* VO2 [Cmcm], +1.5% biaxial strain in the (001) plane: hybrid DFT (HSE06) net spin moment 0.33 μ_B/atom
* trigonal OsMnBaO₆ [P312, #149], (0001) in-plane biaxial strain of -4.5%: PBEsol+U net spin moment 0.56 μ_B/atom
* β-MnO₂: r2SCAN+SOC net spin moment 0.00 μ_B/atom
* cubic GaCoMnTi [F-43m, #216]: DFT (LDA) net spin moment 0.23 μ_B/atom